Simulation summary

| Compound | Space group | Functional | Result |
|---|---|---|---|
| Ti3TaFe8 | R3m | r2SCAN + SOC | magnetic anisotropy constant 1.64 MJ/m³; magnetic anisotropy energy 0.20 meV per magnetic atom; magnetic anisotropy field 4.0 T; magnetic hardness parameter 1.39; bound on the energy product 211 kJ/m³; spin magnetisation 1.03 T |
| BaMn2O(PO4)2 | C2, No. 5 | r2SCAN+U shifted to the HSE06 gap | onset of direct absorption at 1 per μm 3.42 eV; computed onset above band gap 0.10 eV; onset of direct absorption at 10 per μm 4.09 eV; direct absorption at 589 nm 0.00 per μm; efficiency of an ideal solar cell 0.5 μm thick by direct absorption 1.4 % |